Compound  Space group  Method  Remark  Result
zinc-blende gallium bismide  #216  r2SCAN+rVV10  -  partial DOS of Ga 4s states at EF per eV and Ga atom 0.009; partial DOS of Ga 4p states at EF per eV and Ga atom 0.025; partial DOS of Bi 6s states at EF per eV and Bi atom 0.005; partial DOS of Bi 6p states at EF per eV and Bi atom 0.062
PoSnZr  #129  r2SCAN+rVV10  -  density of states at the Fermi level with spin-orbit coupling 0.18 per eV per atom
Ge2Ru2Sm  #139  r²SCAN  -  mean Sm Bader volume 18.3 Å³; mean Ru Bader volume 18.9 Å³; mean Ge Bader volume 16.9 Å³
Pt5SiZr  #123  r²SCAN  -  G-modulus 88.1 GPa; Young's modulus E 235 GPa; Poisson ratio (ν) 0.33; density 16.3 g/cm^3; B 236 GPa; Ranganathan–Ostoja-Starzewski anisotropy index 0.39
Ni4Sc3Zr  #166  r²SCAN  metallic, and in good metals electrons carry most of the heat  Pugh's ductility index (B/G) 2.54; speed of sound (longitudinal) 5.58 km s⁻¹; shear wave velocity 2.84 km s⁻¹; average sound velocity 3.18 km s⁻¹; T_Debye 377 K; minimum lattice thermal conductivity 0.99 W/(m·K)
HfRu5Ga4  P4/mmm  r²SCAN  -  interband imaginary permittivity ε″ at 0.5 eV 54; interband imaginary permittivity ε″ at 0.75 eV 22; interband imaginary permittivity ε″ at 1 eV 12; interband imaginary permittivity ε″ at 1.25 eV 6.5; interband imaginary permittivity ε″ at 1.5 eV 6.1; interband imaginary permittivity ε″ at 2 eV 10
Sn4Ti7  #166  r²SCAN  -  electron occupation of the 3d subshell per titanium atom 2.9; centre of gravity of the occupied Ti 3d states with respect to the Fermi energy -1.47 eV; electron occupation of the 5s subshell per tin atom 1.4; centre of gravity of the occupied Sn 5s states with respect to the Fermi energy -8.00 eV; electron occupation of the 5p subshell per tin atom 3.2; centre of gravity of the occupied Sn 5p states with respect to the Fermi energy -2.94 eV
CaCeI6  C2/c  r2SCAN+rVV10  -  E_form -1.48 eV atom⁻¹
ScZr5  Cmmm  r²SCAN  -  density of states at the Fermi energy 1.49 per eV per atom
TiSb3S8  R-3m  r2SCAN+rVV10  -  EFG Vzz (Ti) 1.50 ×10²¹ V/m²; electric field gradient asymmetry η at the titanium nucleus 0.00; absolute value of eQV_zz/h at the titanium nucleus 8.95 MHz; highest NQR transition frequency for Ti 1.92 MHz; EFG Vzz (Sb) -2.36 ×10²¹ V/m²; electric field gradient asymmetry η at the antimony nucleus 0.61
C12H16Br2CuN8  C2/c  HSE06  -  computed bandgap 4.00 eV
Cs3Y3PuSe8  R-3m  r2SCAN+rVV10  -  magnetic moment per atom 0.00 μ_B/atom
Al2BaIn2  #129  r²SCAN  -  optical reflectivity R at 450 nm 65 %; optical reflectivity R at 550 nm 61 %; optical reflectivity R at 633 nm 59 %; optical reflectivity R at 650 nm 59 %
NdZnTl  P63/mmc  r²SCAN  -  mean Nd Bader volume 22.3 Å³; mean Zn Bader volume 20.1 Å³; mean Tl Bader volume 31.7 Å³
NbNpO4  #15  r²SCAN  -  electron density-of-states effective mass 4.5 m0; electron effective density of states (Nc) at 300 K 2.4e+20 cm⁻³; separation between the lowest conduction band and the next one of the same spin 0.08 eV; mh 14 m0; density-of-states mass md* for holes 15 m0; effective DOS Nv (T = 300 K) 1.5e+21 cm⁻³
SbH3C2O4F6  #9  r2SCAN+rVV10 shifted to the HSE06 gap  -  direct-transition absorption onset at α = 1 × 10⁴ cm⁻¹ 5.39 eV; computed absorption onset relative to the band gap 0.11 eV; direct-transition absorption onset at α = 10 × 10⁴ cm⁻¹ 6.34 eV; absorption coefficient at 589 nm from direct transitions 0.00 per μm; maximum theoretical PV efficiency for a 0.5-micrometer-thick absorber (direct absorption only) 0.0 %